DFT results

We ran r²SCAN on Sr3CoO5 in P63 and found that its calculated direct band gap is 0.79 eV.

When triclinic CuF3Na is calculated with r²SCAN, the calculated direct band gap is 1.28 eV.

We ran HSE on Ba2NbO6Tl in P4mm and found that its calculated direct band gap is 3.80 eV, its density is 7.35 g/cc and its ΔE vs. competing phases is 13 meV per atom.

We ran HSE on NaAg3Bi2O6 in C2 and found that its calculated direct band gap is 2.38 eV and its density is 7.11 g/cc.

We ran r2SCANh on La3AcN2Te3 in Cm and found that its calculated direct band gap is 1.48 eV, its density is 6.74 g/cc and its ΔE vs. competing phases is 61 meV per atom.

When YB3O6 in Cc is calculated with r²SCAN, the calculated direct band gap is 6.18 eV.

When TlLuZnTe3 in Cmcm is calculated with HSE, the calculated direct band gap is 2.03 eV.

We ran HSE on anti-K2NiF4-type Ca4OSb2 and found that its calculated direct band gap is 1.84 eV.

We ran HSE on orthorhombic BiSbSe3 in Pnma and found that its calculated direct band gap is 1.42 eV.

When Li7O6Ta in R3 is calculated with HSE, the calculated direct band gap is 6.36 eV.

We ran HSE on Cs2HNbO3 in I4mm and found that its calculated direct band gap is 3.19 eV.

When Bi4Mg5Sr in P-3m1 is calculated with HSE, the calculated direct band gap is 0.67 eV.